First-principles data

Q: What does PBE0-D3(BJ)//ωB97X-D3(BJ) give for gaseous ClOF (name: fluorooxochlorine) (remark: not checked against measurements)?
A: The IE_v is 10.74 eV, the adiabatic ionization energy is 10.57 eV, the electron affinity (vertical) is 0.55 eV, the EA_adiab is 3.01 eV and the vertical detachment energy of the anion is 4.11 eV.

Q: What does B2GP-PLYP-D3(BJ)//ωB97X-D3(BJ) give for gaseous Co(MeCp)H (name: hydrido(methylcyclopentadienyl)cobalt) (remark: not checked against measurements)?
A: The IE_v is 8.29 eV, the adiabatic ionization energy (rearranged cation) is 6.98 eV, the electron affinity (vertical) is 1.20 eV, the EA_adiab is 1.39 eV and the vertical detachment energy of the anion is 1.39 eV.